DFT results

At the DFT (r2SCAN) level, LaY(BH$_4$)$_6$ in Fm-3 shows a shear modulus μ of 15 GPa and an elastic modulus of 38 GPa.